Simulation summary

DFT (PBEsol) predicts that orthorhombic Ba₂PtCu intermetallic in Amm2 has a longitudinal wave speed cL in a polycrystal of 2.628 km s⁻¹, a polycrystalline transverse sound velocity of 1.414 km s⁻¹ and a θD from elastic constants of 152.9 K. DFT (PBEsol) predicts that tiemannite (mercuric selenide) has a longitudinal wave speed cL in a polycrystal of 2.975 km s⁻¹, a polycrystalline transverse sound velocity of 1.344 km s⁻¹ and a θD from elastic constants of 146.9 K. Experimentally, it has a Debye temperature of 151 K. HSE06 hybrid DFT gives orthorhombic Hf₂ZrVN₄ (hafnium zirconium vanadium nitride) in Pmmm a longitudinal wave speed cL in a polycrystal of 6.934 km s⁻¹, a polycrystalline transverse sound velocity of 4.113 km s⁻¹ and a θD from elastic constants of 605.4 K. r2SCAN meta-GGA gives hexagonal EuPt intermetallic in P6₃/mmc a longitudinal wave speed cL in a polycrystal of 3.160 km s⁻¹, a polycrystalline transverse sound velocity of 1.585 km s⁻¹ and a θD from elastic constants of 179.5 K.